First-principles data

1. Bi₃Gd₃Ca₂TeO₁₃ (C2/m, monoclinic): r2SCAN heat of formation -2.47 eV atom⁻¹
2. Ga₂CoLa₃ (P4/mmm, tetragonal): r2SCAN heat of formation -0.39 eV atom⁻¹
3. Al₂CuCsTe₄ (Ima2, orthorhombic): r2SCAN+rVV10 heat of formation -0.65 eV atom⁻¹
4. GdAg24Rh7F48 (P-1): r2SCAN heat of formation -1.58 eV atom⁻¹
5. Ta₂CrO₈ (Pnma, orthorhombic): r2SCAN heat of formation -2.60 eV atom⁻¹
6. SrRb₂B₃CN₂ (P1, triclinic): r2SCAN+rVV10 heat of formation -0.71 eV atom⁻¹
7. AlIn₂As₃ (Cc, monoclinic): r2SCAN+rVV10 heat of formation -0.44 eV atom⁻¹
8. Ca2PbSn(SO4)6 (R3): r2SCANh heat of formation -1.73 eV atom⁻¹